DFT results

Compound & System & Theory & Remark & Result \\
\hline
Sb cluster with 3 atoms on θ-TaN(0001), the next N sites being fully occupied by NH & lowest-energy flat-lying configuration & DFT-PBEsol & an idealized termination & shortest Sb-Sb distance within the cluster 2.75 Å; shortest distance to a surface H atom 2.78 Å; net Bader charge on the cluster -0.15 e; net Hirshfeld spin moment on the cluster 0.9 μB; adhesion energy against the free cluster frozen in this shape (positive if bound) 0.66 eV \\
a 5-atom Sb cluster on monolayer MoSe2 & lowest heaped or upright form & r2SCAN+rVV10 & - & shortest Sb-Sb distance within the cluster 2.82 Å; shortest distance to a surface Se atom 3.43 Å; net Bader charge on the cluster 0.16 e; net Hirshfeld spin moment on the cluster 0.8 μB; adhesion energy against the free cluster frozen in this shape (positive if bound) 0.82 eV \\